HISS gives a P-site vacancy with F added, near the interface of pseudomorphic In0.5Ga0.5As on InP(001) (2.3 angstroms inside the InP from interface 1) (remark: one site in one model; shallow levels aren't counted; includes a wider rearrangement of the stack) an energetically favoured charge state with EF at the top of the In0.5Ga0.5As valence band of 2 e and a stable charge state at the CBM of In0.5Ga0.5As of 0.00 e.
B3LYP-D4/C-PCM with no outer waters gives aqueous-phase [Co(C6H12NO4)(H2O)2]+ (distorted octahedral, quartet, ligand bound by 2 alcohol OH, 1 amine N and 1 carboxyl O, protonated at coordinated alcohol O ×2; ligand, in any protonation state: bicinate) a max. harmonic vib. freq. of 3832 cm⁻¹.
r²SCAN on HSE06 geometries predicts that a magnesium–beryllium defect pair (MgB–BeB) in c-BN (spin-1/2 center with charge -1, near-Cs symmetry) has an integrated spin density summed over all B sites of -0.02 electrons, an integrated spin density summed over all Be sites of 0.00 electrons, an integrated spin density summed over all Mg sites of 0.03 electrons and an integrated spin density summed over all N sites of 0.99 electrons.
r2SCAN gives diffusion of the pair of substitutional Ge and a vacancy on Al sites along the Σ5 (310)[001] symmetric tilt grain boundary in CsCl-type IrAl (remark: not checked against measurements) an Em along [001] of 1.28 eV, an Em along [1-30] of 3.96 eV, a migration barrier along the easiest direction, referenced to bulk of -1.33 eV and a migration barrier in the easiest direction minus the bulk's, plus the segregation energy of -1.90 eV.
PW6B95-D3(BJ)//ωB97X-D3(BJ) predicts that the gas-phase abstraction Sc(acac)3 + H → Sc(CH3C(O)CHC(CH2)O)(acac)2 + H2 (acac: acetylacetonate) (remark: the same calculation in ωB97M-V missed its lab check on transition metals' reaction enthalpies) has a reaction enthalpy ΔHr (298 K) of -45.1 kJ/mol.
a mean-field microkinetic model on optB88-vdW//rev-vdW-DF2 (worse than guessing on published processes) predicts that ABC-type thermal ALD of CoSi2 on Co/Si-terminated CoSi2(110) (A = Co(iPr-dad)2, B = SiH4, C = H2) (doses: 10 Pa for 2 s then 100 Pa for 10 s then 100 Pa for 10 s, with 5 s purges, iPr-dad: 1,4-diisopropyl-1,4-diazabutadiene) (remark: this model missed its lab check; the model has no sink for the precursor's carbon, so any that stays limits growth; no growth of CoSi2, with solid Si3N4 favoured; that may be false, as this functional puts deposition too far uphill) has a net growth per cycle of cobalt at a deposition temperature of 100 °C of 0.00 atoms/nm², a net growth per cycle of silicon at a deposition temperature of 100 °C of 0.00 atoms/nm², a net growth per cycle of cobalt at a deposition temperature of 200 °C of 0.00 atoms/nm², a net growth per cycle of silicon at a deposition temperature of 200 °C of 0.00 atoms/nm², a net growth per cycle of cobalt at a deposition temperature of 300 °C of 0.00 atoms/nm² and a net growth per cycle of silicon at a deposition temperature of 300 °C of 0.00 atoms/nm².
CCSD(T)//ωB97X-D3(BJ) gives the gas-phase ligand exchange PtCl2(CO)2 + In(CH3)3 → Pt(CH3)Cl(CO)2 + In(CH3)2Cl (remark: not checked against measurements) a reaction enthalpy ΔHr (298 K) of -101.1 kJ/mol.
r2SCAN predicts that an O atom (bonded to 1 In, 1 Ga and 2 Zn; 2.77 Å from the defect) at an O vacancy holding two H (charge 0; as two H on metals; the missing O was bonded to 1 Ga and 2 Zn; nearest metals Ga at 1.9 Å, Zn at 1.9 Å, Zn at 2.1 Å, Zn at 3.1 Å and Ga at 3.3 Å) in amorphous oxide with a metal composition of In:Ga:Zn = 1:1:2 (remark: not checked against measurements; a learned potential made the glass; with the core hole its sign may differ) has an initial-state O 1s core-level shift (CLS) from the mean O binding energy in the defect-free film of -0.26 eV and an initial-state chemical shift of the O 1s XPS binding energy from the same atom's defect-free value of -0.16 eV.